Simulation summary

Rh substituted for one Ti atom 0.2 Å below the TiN(100) surface by r2SCAN+rVV10 on rescaled rev-vdW-DF2 geometries (remark: the same calculation in rev-vdW-DF2 missed its lab check on pure metals) => substitution energy (Rh taken from solid Rh, Ti returned to solid Ti) 4.66 eV, segregation energy (from the like site 4.2 Å deep, negative if this site is favored) -1.16 eV